DFT results

Task: estimate the LDA result for the (0001) surface plane of Li$_{2}$AuP (space group P6$_{3}$/mmc, no. 194) (7.8 Å thick film).
Answer: mean density of states in a window of roughly ±0.2 eV centred on E$_{F}$ 0.090 states/eV per atom